Simulation summary

Al2C2Ca (space group No. 10), (110)-oriented surface, 10.0 Å thin film; PBE; E_vac − EF: 3.31 eV
Al2AsGaPSb (space group No. 1); r²SCAN+rVV10; formation energy per atom: -0.45 eV atom⁻¹
S2Ti (space group No. 164), neutral H at an interstitial site (H_i), 27-atom simulation cell; GFN1-xTB (tight binding) (remark: doubtful: it relaxed to a cell whose proportions differ from the given one's by over 8%); DOS near EF (about ±0.4 eV): 0.555 states/eV per atom
CaC2-type C2La, (001)-oriented surface, 9.8 Å thin film; r2SCAN; E_vac − EF: 3.99 eV
HfO8Ti2Zr (space group No. 47); SevenNet-0+D3(BJ) (machine-learned potential) (remark: doubtful: the cell and its end members may not have kept one structure); ΔH_mix relative to HfTiO4 (Pmmm) and ZrTiO4 (Pmmm): 0.794 meV atom⁻¹
BiSbSe3 (space group No. 62), (100)-oriented surface, 11.6 Å thin film; MACE-MPA-0 (machine-learned potential); γ_surf: 0.05 J/m2
ordered TiGe0.5Si1.5 (space group No. 21), Ga incorporated on the Si sublattice (Ga_Si) (site 1 of 3), doped with 5.56% gallium; LDA; DOS near EF (about ±0.4 eV): 0.386 states/eV per atom
CaF2-type NiSi2; LDA; DOS near EF (about ±0.4 eV): 0.282 states/eV per atom
orthorhombic Br3CsPb, (010)-oriented surface, 9.1 Å thin film; LDA (remark: doubtful: it includes the strain energy of another functional's geometry); γ_surf: 0.31 J/m2
MgZnSSe (space group P3m1), Te substituting for Se, 1 in 9; HSE06; theoretical largest energy gap near the Fermi level: 3.005 eV; theoretical E_gap (HOMO-LUMO): 3.005 eV
AlCdInS4, neutral S vacancy (V_S) (next to 3 Cd and 1 In) in a sheet, 28-atom cell, μi = μi(pure element); PBE; ΔEf: 1.06 eV
Si2W, thin (0001)-oriented layer, approx. thickness 9 Å, Cu instead of the outermost Si; PBEsol; E_vac − EF: 5.01 eV
rock-salt NZr (space group No. 225), (001)-oriented surface, 9.2 Å thin film; PBEsol (remark: doubtful: it includes the strain energy of another functional's geometry); γ_surf: 1.78 J/m2
O3PbSi (space group No. 221), neutral O vacancy (V_O), 40-atom cell, μi = μi(pure element); PBEsol; ΔEf: 5.10 eV
Al3IrRh2 (space group No. 12), Ge incorporated on the Al sublattice (Ge_Al) (next to 2 Ir and 6 Rh), 1 of 12 replaced; LDA; cell parameter a: 4.197 angstrom; unit-cell edge length b: 12.61 angstrom; c-axis lattice parameter: 2.961 angstrom; average bond length at the dopant site (8 nearest neighbors): 2.550 angstrom; relative change in volume per atom: 0.522 %
Ga2ScInN4 (space group Pmmm); PBE; theoretical Eg: 0.00 eV
Hf2TiVO8 (space group C222); PBEsol; D_calc: 6.521 g/cc; average nearest-neighbor distance ⟨dNN⟩: 1.954 angstrom; cell parameter a: 5.461 angstrom; unit-cell edge length b: 9.965 angstrom; c-axis lattice parameter: 5.464 angstrom; avg. distance from Ti to its 6 NNs: 1.975 angstrom
InSbSe3 (space group No. 160), isolated sheet, 1-layer-thick film; PBE+D3(BJ) (remark: doubtful); conduction band minimum below the vacuum level: 4.54 eV
As2Te3 (space group C2/m), sheet, 4 layers; PBEsol+D3; average electron effective mass: 0.88 m_e
CNTi3W (space group No. 44), (010)-oriented surface, 6.4 Å thin film; PET-OMat-S (machine-learned potential); γ_surf: 1.81 J/m2
As3BGaIn (space group No. 156), (11-20)-oriented surface, 7.8 Å thin film; PET-OMAD-S (machine-learned potential); γ_surf: 0.33 J/m2
ClILa10Sn6 (space group No. 162); r2SCAN; average volume per atom: 32.1 Å³ per atom
Al4P3Sb (space group P1), Si substituting for P (site 2 of 3), 1 in 12; PBEsol (remark: doubtful); cell spin magnetic moment: 0.283 Bohr magnetons; largest single-site spin moment (m_max): 0.025 Bohr magnetons
Ba2IrO4 (space group No. 139), (001)-oriented surface, 13.1 Å thin film; optB88-vdW; E_vac − EF: 2.08 eV